{"formula": "a 4-atom Co cluster on α-cristobalite SiO2(101) with 4.9 Cl per nm²", "case": "lowest form found, unreacted with the surface", "xc": "DFT (PBEsol)", "remark": "the same calculation in r2SCAN+rVV10 missed its lab check; may include a change of the surface itself; a lower flat form between the capping groups may have been missed; a much lower form may have been missed; rests on an intact structure that is metastable against reacting with the surface; the flat form may be barely stable, or a saddle", "energy per atom relative to the bulk metal [eV]": 2.93, "binding energy per atom against free atoms (positive if bound) [eV]": 2.89}
{"formula": "Re_2/m-HfO₂(-111) with 2.3 terminal OH/nm² and 2.3 bridging OH/nm²", "case": "putative ground state, reactive adsorption included", "xc": "rev-vdW-DF2", "remark": "the same calculation in r2SCAN+rVV10 missed its lab check; it reacts with the surface, and a lower structure may well be missing", "energy per atom relative to the bulk metal [eV]": 4.12, "binding energy per atom against free atoms (positive if bound) [eV]": 3.96}
{"formula": "Ni_5/β-Si₃N₄(10-10) with surface NH₂ and NH densities of 4.5 and 4.5 nm⁻², respectively", "case": "minimum-energy configuration found, non-reacted with the surface", "xc": "r2SCAN+rVV10", "remark": "this method missed its lab check; an atom lies within the surface; rests on an intact structure that is metastable against reacting with the surface", "energy per atom relative to the bulk metal [eV]": 1.85, "binding energy per atom against free atoms (positive if bound) [eV]": 3.00, "energy to split into adsorbed clusters of 3 and 2 atoms [eV]": 2.27}
{"formula": "a 3-atom Co cluster on bare InP(110)", "case": "lowest form found, including any reaction with the surface", "xc": "rev-vdW-DF2", "remark": "the same calculation in r2SCAN+rVV10 missed its lab check; may include a change of the surface itself; an atom lies within the surface; it reacts with the surface, and a lower structure may well be missing", "energy per atom relative to the bulk metal [eV]": 0.65}